Within PET-OMat-S (machine-learned potential), cubic MgLuCu2 in #225 is found to have a formation energy of -0.20 eV/atom.

tetragonal Y2AuZn3 in #99 was studied in HSE06 (remark: without LO-TO splitting), where its highest zone-center phonon equals 166 cm-1.

Within HSE06+D3, orthorhombic AuI in #63 is found to have a density of 7.368 g/cm³, a mean distance to the nearest neighbour of 2.591 Å, a lattice constant a of 7.190 Å, a lattice constant b of 6.859 Å, a lattice constant c of 5.920 Å and a mean distance from the Au site to its first shell of neighbours of 2.591 Å. In the lab, AuI (P42/ncm) shows a density of 8.25 g/cm³ (293 K, pycnometry).

Co2P2O7 in C2/m (spins up-up-down) was studied in N12-SX, where its largest spin moment on one atom equals 2.728 μB.

monoclinic CH5NS2 in #7 (under 4 GPa) was studied in rVV10, where its volume equals 10.8 Å³/atom.

orthorhombic InGaAl2Sb4 in #16 (sheared by +1.12% between the [010] and [100] axes) was studied in r2SCAN, where its mean distance to the nearest neighbour equals 2.832 Å, its shortest distance from Al to its first shell of neighbours equals 2.775 Å and its longest distance from Al to its first shell of neighbours equals 3.186 Å.

Mg2Co2Ga3 in C2/m (+2% biaxial strain in the (001) plane) was studied in PBEsol, where its calculated band gap equals 0.00 eV.

Within HSE12s, monoclinic C6H18Br2N2Pd in #12 (lattice fixed to that of C6H18Cl2N2Pd) is found to have a calculated band gap of 3.82 eV.